Calculated properties

Calculations on BCl3 (#176) (at 8 gigapascals) with PET-OMat-S+D3(BJ) (machine-learned potential) yield a C44 of 11.16 GPa and a VRH Poisson's ratio of 0.309.
Calculations on MoMnGaC (#164) with HSE06 (remark: doubtful) yield a C44 of 113.2 GPa, a VRH Poisson's ratio of 0.191, a longitudinal sound velocity v_l (polycrystalline) of 6.026 km s⁻¹, an isotropic aggregate V_S of 3.723 km s⁻¹ and an elastic-constant Debye temperature T_D of 524.4 K.
With PET-OMat-S (machine-learned potential), we obtain for TaTi2SiC4 (#156) a C44 of 66.21 GPa, a VRH Poisson's ratio of 0.335, a longitudinal sound velocity v_l (polycrystalline) of 6.808 km s⁻¹, an isotropic aggregate V_S of 3.393 km s⁻¹ and an elastic-constant Debye temperature T_D of 483.8 K.
With PET-MAD-S 1.6 (machine-learned potential), we obtain for Al4GaP5 (#82) (same cell size and shape as Al4GaAs5) a C44 of 53.24 GPa, a VRH Poisson's ratio of 0.172, a longitudinal sound velocity v_l (polycrystalline) of 6.739 km s⁻¹, an isotropic aggregate V_S of 4.239 km s⁻¹ and an elastic-constant Debye temperature T_D of 489.2 K.